Simulation summary

a free-standing (100) film of 8 cation layers cut from tetragonal (P42/nmc) HfO2, indexed on a 3.6 × 3.6 × 5.2 Å cell, with 3 × (O replaced by NH) on each face per 37 Å² cell by r2SCAN+rVV10 (remark: not checked against measurements; it may have no barrier to the lower form; only metastable) -> γ_surf (mean of both faces, relative to the crystal and free NH3 and H2O at 0 K) 3.09 J m-2, excess energy over the bulk monoclinic (P21/c) polymorph and free NH3 and H2O molecules at 0 K 1015.5 meV per cation, energy relative to the most stable structure found for this film 37 meV per cation
freestanding (112)-oriented tetragonal Hf0.5Zr0.5O2 (P42/nmc) thin film with a thickness of 8 cation layers, indexed on a 3.6 × 3.6 × 5.2 Å cell, Hf and Zr in alternate planes, at +1.5% biaxial strain, bare by PBEsol on r2SCAN+rVV10 geometries (remark: not checked against measurements; it may have no barrier to the lower form; only metastable) -> γ_surf (mean of both faces, relative to the equally strained crystal) 1.62 J m-2, ΔE vs. unstrained bulk m-phase (P21/c) 599.3 meV per cation, absolute electrostatic potential energy difference between the vacuum regions on either side of the slab 0.00 eV
freestanding (101)-oriented tetragonal ZrO2 (P42/nmc) thin film with a thickness of 5 cation layers, indexed on a 3.6 × 3.6 × 5.2 Å cell, with 1 × (3 O replaced by 2 N) on each face per 45 Å² cell by r2SCAN on r2SCAN+rVV10 geometries (remark: not checked against measurements; it may have no barrier to the lower form; only metastable) -> γ_surf (mean of both faces, relative to the crystal and free NH3 and H2O at 0 K) 2.93 J m-2, excess energy over the bulk monoclinic (P21/c) polymorph and free NH3 and H2O molecules at 0 K 911.2 meV per cation, oxygen-to-nitrogen exchange reaction energy of the bare film with NH3, evolving H2O, per 3 O replaced by 2 N (negative when favoured) 4.798 eV, absolute electrostatic potential energy difference between the vacuum regions on either side of the slab 0.35 eV